At the scalar-relativistic Hartree-Fock level, the Rb–Rh pair (neutral atoms, isolated) (lowest electronic state found, relative to the separate atoms) (remark: not checked against measurements) shows an interaction energy ΔE_int at 2.2 Å of 2.294 eV.
At the scalar-relativistic LDA level, the Ne–Y pair (neutral atoms, isolated) (lowest electronic state found, relative to the separate atoms) (remark: not checked against measurements) shows an interaction energy ΔE_int at 1.8 Å of 2.065 eV, an interaction energy ΔE_int at 2 Å of 0.850 eV, an interaction energy ΔE_int at 2.2 Å of 0.345 eV, an interaction energy ΔE_int at 2.4 Å of 0.141 eV, an interaction energy ΔE_int at 2.6 Å of 0.056 eV and an interaction energy ΔE_int at 2.8 Å of 0.014 eV.
At the scalar-relativistic LDA level, the Be–Se pair (neutral atoms, isolated) (lowest electronic state found, relative to the separate atoms) (remark: not checked against measurements) shows an interaction energy ΔE_int at 0.8 Å of 66.18 eV, an interaction energy ΔE_int at 0.9 Å of 42.88 eV, an interaction energy ΔE_int at 1 Å of 27.65 eV, an interaction energy ΔE_int at 1.1 Å of 16.98 eV, an interaction energy ΔE_int at 1.2 Å of 9.406 eV and an interaction energy ΔE_int at 1.3 Å of 4.162 eV.
At the scalar-relativistic PBE0 level, the Li–Ru pair (neutral atoms, isolated) (lowest electronic state found, relative to the separate atoms) (remark: not checked against measurements) shows an interaction energy ΔE_int at 1.4 Å of 3.530 eV, an interaction energy ΔE_int at 1.5 Å of 2.225 eV, an interaction energy ΔE_int at 1.6 Å of 1.268 eV, an interaction energy ΔE_int at 1.8 Å of 0.016 eV and an interaction energy ΔE_int at 2 Å of -0.803 eV.
At the scalar-relativistic LDA level, an isolated pair of neutral Si and Cs atoms (lowest electronic state found, relative to the separate atoms) (remark: not checked against measurements) shows an interaction energy ΔE_int at 1.2 Å of 72.99 eV, an interaction energy ΔE_int at 1.3 Å of 50.77 eV, an interaction energy ΔE_int at 1.4 Å of 34.89 eV, an interaction energy ΔE_int at 1.5 Å of 23.71 eV, an interaction energy ΔE_int at 1.6 Å of 15.94 eV and an interaction energy ΔE_int at 1.8 Å of 6.894 eV.
At the scalar-relativistic LDA level, the S–Ar pair (neutral atoms, isolated) (lowest electronic state found, relative to the separate atoms) (remark: not checked against measurements) shows an interaction energy ΔE_int at 0.45 Å of 931.6 eV, an interaction energy ΔE_int at 0.5 Å of 698.0 eV, an interaction energy ΔE_int at 0.6 Å of 423.2 eV, an interaction energy ΔE_int at 0.7 Å of 278.1 eV, an interaction energy ΔE_int at 0.8 Å of 188.4 eV and an interaction energy ΔE_int at 0.9 Å of 124.8 eV.
At the scalar-relativistic ωB97M-V level, the He–Y pair (neutral atoms, isolated) (lowest electronic state found, relative to the separate atoms) (remark: not checked against measurements) shows an interaction energy ΔE_int at 0.3 Å of 706.1 eV, an interaction energy ΔE_int at 0.35 Å of 511.2 eV, an interaction energy ΔE_int at 0.4 Å of 377.7 eV, an interaction energy ΔE_int at 0.45 Å of 281.9 eV, an interaction energy ΔE_int at 0.5 Å of 212.3 eV and an interaction energy ΔE_int at 0.6 Å of 125.0 eV.
At the scalar-relativistic PBE0 level, an isolated pair of neutral Ar and W atoms (lowest electronic state found, relative to the separate atoms) (remark: not checked against measurements; lacks spin-orbit coupling, which matters here) shows an interaction energy ΔE_int at 1.6 Å of 12.61 eV, an interaction energy ΔE_int at 1.8 Å of 5.754 eV, an interaction energy ΔE_int at 2 Å of 2.849 eV, an interaction energy ΔE_int at 2.2 Å of 1.567 eV, an interaction energy ΔE_int at 2.4 Å of 0.820 eV and an interaction energy ΔE_int at 2.6 Å of 0.447 eV.